{"formula": "Ca2HfTaN4", "sg": "P2/m", "xc": "MACE-MPA-0 (machine-learned potential)", "shear modulus (VRH average) [GPa]": 122.9, "modulus of elasticity (Hill average) [GPa]": 297.6, "Voigt-Reuss-Hill Poisson ratio ν_VRH": 0.211, "polycrystalline longitudinal sound velocity [km/s]": 6.426, "vt (polycrystal) [km/s]": 3.889, "Debye characteristic temperature from elastic data [K]": 549.0}
{"formula": "Nb3Mo5", "sg": "Fmmm", "xc": "PET-MAD-S 1.6 (machine-learned potential)", "shear modulus (VRH average) [GPa]": 69.66, "modulus of elasticity (Hill average) [GPa]": 181.9, "Voigt-Reuss-Hill Poisson ratio ν_VRH": 0.306, "polycrystalline longitudinal sound velocity [km/s]": 5.108, "vt (polycrystal) [km/s]": 2.703, "Debye characteristic temperature from elastic data [K]": 353.2}